Calculated properties

Within DFT-r2SCAN, the (11-20) facet of CoNi2CuGa6 (P3m1) (spin-unpolarized) is found to have an electron work function of 4.8 eV.

Within DFT-r2SCAN, the (111) facet of Y2Ge5 (Pmmn) is found to have an electron work function of 4.0 eV.

Within DFT-r2SCAN, the (310) surface of WGa4 (Im-3m) is found to have an electron work function of 4.2 eV.

The (301) facet of LiPt5Cu3 (Pmmm) was studied in DFT-r2SCAN, where its electron work function equals 5.0 eV.

The (113) facet of TaW7 (P4/mmm) was studied in DFT-r2SCAN, where its electron work function equals 4.5 eV.

The (111) facet of Fe5Ni3 (P4/mmm) was studied in DFT-r2SCAN, where its electron work function equals 4.7 eV.

Within r²SCAN+rVV10, the (103) facet of ThRu2Si2 (I4/mmm) is found to have an electron work function of 4.0 eV.

The (001) surface of Ir4BeB3 (I4/mcm) was studied in DFT-PBEsol, where its electron work function equals 4.4 eV.

Within DFT-r2SCAN, the (102) surface of Sc3CoGa2 (P4/mmm) is found to have an electron work function of 3.6 eV.

Within DFT-r2SCAN, the (10-10) surface of Ba8Au9Bi9 (P63mc) is found to have an electron work function of 4.1 eV.

The (001) facet of Sc2HfTe2 (I4/mmm) was studied in r²SCAN+rVV10, where its electron work function equals 4.4 eV.

Within DFT-r2SCAN, the (110) facet of Zr6Pd2Zn (I4/mmm) is found to have an electron work function of 3.9 eV.

The (010) facet of LaPtHg6 (Cmmm) was studied in DFT-r2SCAN, where its electron work function equals 4.2 eV.

Within DFT-r2SCAN, the (103) facet of V2Ru (I4/mmm) is found to have an electron work function of 4.7 eV.

Within DFT-r2SCAN, the (001) facet of Ta2SiB2 (Pmmn) is found to have an electron work function of 4.4 eV.

The (201) facet of LuScTi4Ni8Pd10 (P4/mmm) (spin-unpolarized) was studied in DFT-r2SCAN, where its electron work function equals 4.2 eV.

The (110) surface of CsCl-type RhIn (Pm-3m) was studied in DFT-r2SCAN, where its electron work function equals 4.7 eV.

Within DFT-r2SCAN, the (311) facet of Fe2Pd7 (C2/m) is found to have an electron work function of 4.9 eV.

The (001) facet of ZrSnTe (P4/nmm) was studied in r²SCAN+rVV10, where its electron work function equals 4.7 eV.

The (0001) facet of Cs2B4C5N3 (R-3m) was studied in r²SCAN+rVV10, where its electron work function equals 2.4 eV.

The (110) surface of B2 ZrCo (Pm-3m) was studied in DFT-r2SCAN, where its electron work function equals 3.9 eV.

The (311) facet of Sm2FeRh5B2 (P4/mbm) was studied in DFT-r2SCAN, where its electron work function equals 3.5 eV.

The (111) facet of Pd3Tl (Pm-3m) was studied in DFT-r2SCAN, where its electron work function equals 4.7 eV.

Within DFT-r2SCAN, the (111) surface of IrCuBe2 (Fm-3m) is found to have an electron work function of 4.7 eV.

Within DFT-r2SCAN, the (-111) facet of CoNi7Si8 (P-1) (spin-unpolarized) is found to have an electron work function of 4.7 eV.

Within DFT-r2SCAN, the (01-12) facet of Tb4Zr2N5 (P-3m1) is found to have an electron work function of 2.7 eV.

Within r²SCAN+rVV10, the (201) facet of Ba2CuP2 (C2/m) is found to have an electron work function of 2.2 eV.

The (112) surface of Y2Cu8InSn (P-4m2) was studied in DFT-r2SCAN, where its electron work function equals 4.2 eV.

Within DFT-r2SCAN, the (210) facet of Ru2Si (Pnma) is found to have an electron work function of 4.9 eV.

The (21-30) surface of CoPt2Sn3 (P63/mmc) was studied in DFT-r2SCAN, where its electron work function equals 4.6 eV.

Within DFT-r2SCAN, the (10-11) surface of Lu2OsAl3 (P63/mmc) is found to have an electron work function of 3.7 eV.

The (100) facet of CuBe11Se12 (Fdd2) was studied in DFT-r2SCAN, where its electron work function equals 5.8 eV.